According to r2SCAN, TaH₂ (tantalum dihydride) [R3m, #160] has a ΔHf of -0.14 eV/atom.
At the r2SCAN level, Na4TeO5 [P-1] shows a ΔHf of -1.70 eV/atom.
According to r2SCAN+rVV10, GaAlF₆ [R3̄, #148] has a lowest optical phonon frequency at Γ of 159 cm^-1 and a maximum zone-center phonon frequency with LO-TO splitting of 756 cm^-1.
At the PBEsol level, Nb₂B [Cmcm, #63] shows a logarithmic average phonon frequency ω_log of 23.5 meV, a defect-free London length λL of 42 nm, a ξ0 (clean limit) of 789 nm and an electron–phonon coupling constant times mean square phonon energy of 373 meV².
At the r2SCAN level, Na₅Hf₂F₁₃ [C2/m, #12] (remark: without LO-TO splitting) shows a highest optical phonon frequency at Γ of 586 cm^-1.
At the r2SCAN+rVV10 level, Cs4MgP2 [R-3m] shows a net magnetic moment μ of 0.00 μ_B/atom.
According to r2SCAN, Sr₄Ni₄Ge [P3m1, #156] has a ΔHf of -0.20 eV/atom.
At the HSE06 level, R-niobium pentoxide [C2/m, #12] shows a computed band gap Eg of 3.73 eV. In the lab, Nb2O5 (U3O8 type) shows a band gap of 3.3 eV.
At the r2SCAN with independent particles and HSE06's gap level, KNaAu₂H₆ [P4/m, #83] shows a theoretical maximum solar cell efficiency for a film 50 nm thick of 2.1 %.
At the at 0 K, r2SCAN level, KBaIrH6 [F-43m] shows a largest component of the clamped Pockels tensor of 6.43 pm/V, a max. n³r^S of 39.1 pm/V and a maximum clamped electro-optic figure of merit n³r/ε (ε along the field) of 5.28 pm/V.
At the isotropic Eliashberg theory in PBEsol level, CuTeSe [Pmn2₁, #31] shows a superconducting critical temperature Tc from the isotropic Eliashberg equations of 1.6 K. Measurements on CuTeSe (phase not stated) find a superconducting temperature of 2 K.
At the r2SCAN level, LiAlF₄ (lithium tetrafluoroaluminate) [C2/c, #15] shows a theoretical density of 2.60 g/cm3, an E_hull (compound itself excluded from the hull) of 13 meV/atom and an atomisation energy per atom of 5.09 eV/atom.
According to r2SCAN+rVV10, Cs₂TeI₂Cl₄ [P1̄, #2] has a cell volume per atom of 36.4 Å³ per atom.
According to r2SCAN, LaYON [R3m, #160] has a room-temperature resistivity of 35.6 μΩ·cm.
At the r2SCAN level, ilmenite cadmium metastannate shows a cell volume per atom of 13.0 Å³ per atom.
At the r2SCAN level, Lu₅SbTe₄ [R3̄m, #166] shows a theoretical density of 9.12 g/cm3, an E_hull (compound itself excluded from the hull) of 58 meV/atom, an atomisation energy per atom of 4.58 eV/atom and a DOS(EF) of 0.47 per eV per atom.
At the r2SCAN+rVV10 level, PbF₄ (lead tetrafluoride) [R3̄c, #167] shows a ΔHf of -2.04 eV/atom. In the lab, PbF4 (I4/mmm) shows a formation enthalpy of -930.7 kJ/mol (298 K).
According to the Wannier-Mott model (on r2SCAN's masses and permittivity), CaSnN₂ [P6₃/mmc, #194] has an effective Bohr radius of the Mott-Wannier exciton of 24.3 angstrom and an exciton binding energy in the hydrogenic Wannier model of 0.045 eV.
According to HSE06, HgSeO2F [P-1] has a computed band gap Eg of 4.45 eV.
At the r2SCAN level, BaIr₂Ge₂ [I4/mmm, #139] shows a room-temperature resistivity of 23.9 μΩ·cm.
According to r2SCAN+rVV10, Li₄UO₅ [I4/m, #87] has a cell volume per atom of 9.8 Å³ per atom.
According to HSE06, LuCuTeSe [P3m1] has a computed band gap Eg of 1.61 eV.
At the r2SCAN level, TiMo [Imma, #74] shows a computed band gap Eg of 0.00 eV.
At the PBEsol level, Th₂PoTe [Fm3̄m, #225] shows a logarithmic average phonon frequency ω_log of 11.4 meV and an electron–phonon coupling constant times mean square phonon energy of 14 meV².
According to r2SCAN, TiVZnB₂ [Amm2, #38] has a net magnetic moment μ of 0.00 μ_B/atom.
At the HSE06 level, Na₂Cu₂ZrS₄ [C2/m, #12] shows a computed smallest direct band-gap energy Eg,dir of 0.68 eV.
According to r2SCAN, Mo₃Zn [Pm3̄n, #223] has a theoretical density of 9.79 g/cm3, an atomisation energy per atom of 4.56 eV/atom and a DOS(EF) of 0.62 per eV per atom.
According to PBEsol, Y₂RhIr [Fm3̄m, #225] has a theoretical density of 10.14 g/cm3 and a DOS(EF) of 0.37 per eV per atom.
At the r2SCAN+D4 level, NbCl₄ (niobium tetrachloride) [C2/m, #12] shows a ΔHf of -1.61 eV/atom. Experiment gives it a formation enthalpy of -694.5 kJ/mol (298 K).
At the HSE06 level, K₂AgBi [Cmcm, #63] shows a computed band gap Eg of 1.19 eV.
According to PBEsol, Reuss's bound at 300 K, Sr₂La₂Sb₃ [I4̄, #82] has a bulk modulus in the Reuss approximation at 300 K calculated with the PBEsol functional of 43.7 GPa.
According to r2SCAN, Th6C [C2/m] has a flat-surface solar absorptance of 25 %, a negative of the ratio of the real to the imaginary part of the permittivity at 633 nm of 0.57, a 633 nm reflectivity of 72 %, a daylight transmittance at a film thickness of 10 nm of 13 %, a reflectance contrast between polarisations at 633 nm of 2 points and a second-highest principal plasma energy divided by the highest of 0.97.